DFT results

When the (111) surface of LuRe₂ (space group Fd-3m, no. 227) is calculated with r²SCAN, the workfunction is 2.76 eV.

When the (110) surface of CaC2-type cerium dicarbide is calculated with PBE, the workfunction is 2.62 eV. In the lab, CeC2 (I4/mmm) shows a work function of 2.49 eV.

When the (110) surface of B2 TiZn is calculated with r²SCAN, the workfunction is 4.40 eV.

When the (111) surface of CsCl-type LaZn is calculated with r²SCAN, the workfunction is 2.89 eV.